{"compound": "GeC3", "space_group": "P-4m2, No. 115", "method": "PET-OMat-S (machine-learned potential)", "remark": "doubtful: the cell and its end members may not have kept one structure", "enthalpy of mixing ΔH_mix with respect to pure Fd-3m germanium and Fd-3m carbon [meV atom⁻¹]": 830.5}